r²SCAN predicts that an O atom (bonded to 1 In and 3 Zn; 2.93 Å from the defect) at an O vacancy (charge 0; the missing O was bonded to 1 In and 3 Zn; nearest metals Zn at 1.7 Å, In at 1.9 Å, Zn at 2.1 Å, Zn at 2.4 Å and Zn at 3.2 Å) in amorphous In-Zn oxide (In:Zn = 1:3) (remark: such values missed their lab check; a learned potential made the glass; it may ionize in a larger cell) has a ¹⁷O quadrupolar coupling constant C_Q of 1.90 MHz and an electric field gradient asymmetry parameter of 0.86.
PBEsol on HSE06 geometries gives a Ta(i) center in diamond cubic silicon (charge +2, spin 3/2, about Td symmetry, nucleus: Ta with 10 Si at 2.49 to 2.79 Å, part of the defect and with the most spin) (remark: transition-metal guests' couplings missed their lab check; sensitive to the k-mesh; much of the isotropic part may be the PAW potential's error; the PAW potential made test molecules' isotropic parts too large; the orbital term is left out, and may be large; the isotropic part lacks core polarization) an isotropic part a_iso of the ¹⁸¹Ta hyperfine tensor of -34.2 MHz.
HSE06 predicts that a vacancy of In next to interstitial H in InGaZnO4 (P2/m) (Ga and Zn ordered in rows, charge -1, spin 1/2, on the In site with 6 O at a mean 2.19 Å, about Cs symmetry, nucleus: Zn with 5 O at 1.97 to 2.20 Å, 2.02 Å from the atom with the most spin) has a C_Q(⁶⁷Zn) of -7.80 MHz, an asymmetry parameter η of 0.52, a Voronoi spin population of the atom of 0.007 electrons, a s-orbital spin population in the atom's PAW sphere of -0.004 electrons, a p-projected spin magnetization within the atom's PAW sphere of -0.004 electrons and an atomic d spin population ρ_d (PAW sphere) of 0.015 electrons.
PBEsol ΔSCF on HSE06 geometries gives an O atom (bonded to 3 Hf at 2.06 to 2.22 Å; 1.7 Å from the defect's centre; 2.6 Å into the amorphous HfO2 from the interface) at an O vacancy (charge +2; 4.1 Å into the amorphous HfO2 from the interface) in a stack of a-HfO2 on a-Al2O3 (remark: atoms' shifts narrowly missed their lab check; one small model of the interface) an oxygen 1s binding energy minus its average over the interior of the amorphous HfO2 lacking the defect of 0.81 eV, an initial-state O 1s CLS vs. the mean line of the defect-free a-HfO2 interior of 0.79 eV and a final-state shift ΔE_FS(O 1s) vs. the mean line inside a-HfO2 without the defect of 0.02 eV.
ωB97M-V/C-PCM//B3LYP-D4 predicts that the breaking of the Zr-O bond in a cluster model of ZrO2, Zr(OH)2F-OZr(OH)3, on reaction with HCl in the aqueous phase (3 further explicit waters, etchant at 1 mol/L, its parts already together, a path on which the metal first binds the new group) (remark: this method missed its lab check; the change with temperature is unreliable; the metal has fewer neighbors than in many solids, so may react far more easily than its film; the metal may hold too few waters; ωB97M-V's barriers on metals are below measured ones; forms with a further bridge, which can be much lower, were left out) has a log10 of the reaction rate per bond in 1/s from the Eyring equation at 80 °C with the preassociated etchant complex at 1 M of 3.0.
r2SCAN+rVV10 gives a (001)-cut slab of alpha-PbO2-type GeO2 (Pbcn) with 2 cationic layers and vacuum on both sides (indexed on a 4.3 × 5.3 × 4.8 Å cell, bare) (remark: not checked against measurements; the film left that phase as it relaxed, and what it became depends on the search) a separation of cation layers 1 and 2 (layer 1 outermost, mean of the two faces) of 2.171 Å.
harmonic transition-state theory on RPBE//rev-vdW-DF2 predicts that Mo(NH)Cl3(ad) → Mo(NH)Cl2(ad) + Cl(ad) on β-Mo2N(001) (Mo/N-terminated) (remark: the program warned about an electronic state) has a log10 of the forward rate constant in s⁻¹ at 200 °C of 8.2, a log10 of the forward rate constant in s⁻¹ at 300 °C of 9.1, a log10 of the forward rate constant in s⁻¹ at 400 °C of 9.7 and a base-10 logarithm of the per-site reverse rate constant in s⁻¹ at 300 °C and unit coverages of 9.7.
ωB97M-V//ωB97X-D3(BJ) predicts that gaseous Zr(tBu)Cl2 (name: (tert-butyl)dichlorozirconium) (remark: not checked against measurements; a ground state's spin is unsure; spin-contaminated) has an adiabatic EA with rearrangement of the anion of 0.88 eV.